First-principles data

At the LDA (VWN) level, Hg2ZnTe3 in P-3m1 (remark: doubtful) shows an electronic density of states near the Fermi level (within about 0.2 eV) of 0.531 states/eV per atom.

According to CHGNet 0.3.0+D3(BJ) (machine-learned potential), CS2 in P4_2/mnm, no. 136 (at 2 gigapascals) has a lowest Γ-point phonon frequency excluding acoustic modes (imaginary reported as negative) of -79.80 cm⁻¹.

According to HSE06, LiAsO2 in P4/nmm, no. 129 has a computed minimum vertical band gap of 1.894 eV.

At the r2SCAN+D3(BJ) level, Mg2Al2Se3Te2 in P-3m1, no. 164 shows a CBM effective mass of 0.32 mₑ.

According to r²SCAN, Ta2WMo6 in C2/m (+1% uniaxial strain along [001]) has an a-axis length of 13.11 Å, a cell length b of 4.478 Å, a lattice constant c of 5.333 Å, a calculated density of 12.79 g/cc, an average nearest-neighbor distance of 2.733 Å and a minimum distance from Mo to its nearest neighbors of 2.731 Å.

At the PET-OMat-S (machine-learned potential) level, CuTi2Te4 in C2/m, no. 12 shows an isotropic shear modulus μ (Hill approximation) of 23.47 GPa, a VRH Young's modulus of 60.52 GPa, a Hill-averaged Poisson ratio of 0.289, a speed of sound (longitudinal, polycrystalline) of 3.470 km/s, a polycrystalline shear wave velocity of 1.889 km/s and a θ_D from the mean sound velocity of 217.0 K.

At the LDA level, delafossite AgAlO2 in R-3m, no. 166 (remark: doubtful: it includes the strain energy of another functional's geometry) shows a formation enthalpy of -2.2 eV/atom.

At the HSE06+D3(BJ) level, C5H13N3O3 in P-1, no. 2 (remark: doubtful) shows a directionally averaged hole effective mass (harmonic mean) of 9.221 mₑ.

According to PET-OMat-S (machine-learned potential), LaAgGa in P6_3/mmc, no. 194 has a lowest Γ-point phonon frequency excluding acoustic modes (imaginary reported as negative) of 24.84 cm⁻¹.

According to HSE06, SnPt2Se6 in C2/m, no. 12 has a computed minimum vertical band gap of 1.586 eV.

At the HSE06 level, USi3 in Pm-3m, no. 221 ((001) plane strained biaxially by +0.5%) (remark: without LO-TO splitting) shows a maximum zone-center phonon frequency (no LO-TO splitting) of 319 cm⁻¹.

At the r²SCAN level, Ru2Ni9As in P4/mmm, no. 123 shows a volume of 11 A^3/atom.